Simulation summary

## Bi (space group R-3m), cleavage on the (10-11) plane, A7 structure, cut between atomic planes 2.01 Å apart
RPBE on rescaled r²SCAN geometries results
remark: not checked against measurements
ideal work of separation W_sep to create two unrelaxed surfaces: 0.902 J m-2
maximum traction under rigid separation (estimated at the r2SCAN peak-traction opening): 5.28 GPa

## HfS₂ (space group P3̄m1), (101̄0) cleavage, 1T polytype, split across a 1.05 Å interplanar gap, sulfur exposed on both sides
rev-vdW-DF2 on rescaled r²SCAN+rVV10 geometries results
remark: not checked against measurements
ideal work of separation W_sep to create two unrelaxed surfaces: 2.14 J m-2
σ_max in rigid decohesion (estimated at the r2SCAN+rVV10 peak-traction opening): 15.0 GPa

## melt-quenched TiN interlayer about 5 Å thick between bcc W(110) electrodes, mean over 3 small models, layers listed bottom up, close-packed rows aligned
r2SCAN meta-GGA results
remark: this method missed its lab check; a learned potential made the glass; the film has reacted with the leads
rigid W_sep at the weakest rigid cut: 5.07 J m-2
work of separation after relaxation at the weakest rigid cleavage plane: 3.90 J m-2